DFT results

Q: What does r2SCAN meta-GGA give for SrPt2ZnGa (I4mm)?
A: The total magnetic moment per atom is 0.00 Bohr magnetons per atom.

Q: What does HSEsol give for AgAlP2Se6 (C2)?
A: The total magnetic moment per atom is 0.00 Bohr magnetons per atom.

Q: What does DFT (PBE) give for HfIr (Cmcm)?
A: The total magnetic moment per atom is 0.00 Bohr magnetons per atom.

Q: What does r2SCAN meta-GGA give for CuNi(CN)4 (Cmmm)?
A: The total magnetic moment per atom is 0.00 Bohr magnetons per atom.